Calculations on orthorhombic Li4Zn3Si2O8(O2) (C222_1) with r2SCAN meta-GGA yield a net magnetization of 0.00 μ_B/atom.
With r2SCAN meta-GGA, we obtain for TaB (P63/mmc) a net magnetization of 0.00 μ_B/atom.